Calculated properties

CaMgAl in #74, nonmagnetic calculation by DFT-r2SCAN -> density 2.08 g cm⁻³, E_coh per atom 2.67 eV/atom, Fermi-level density of states 0.549 per eV per atom
RbIBr2 in Pnma by r2SCAN+rVV10 -> shear modulus G 6 GPa, modulus of elasticity 16 GPa
BaFeSi2O6 in #2 by r2SCAN+U -> V/N 14.7 Å3/atom
Li2FeVO4 in #6 by DFT-r2SCAN -> magnetization M 0.00 Bohr magnetons per atom
LuCu2O4 in #88 by DFT-r2SCAN -> magnetization M 0.00 Bohr magnetons per atom
NbNI in #59 by r2SCAN+D3 -> V/N 22.0 Å3/atom
elpasolite-type Rb2NaAlF6 by DFT-r2SCAN -> calculated smallest direct gap 8.16 eV
CaSb2Br2 in R-3m by DFT-HSE06 -> calculated E_gap 1.96 eV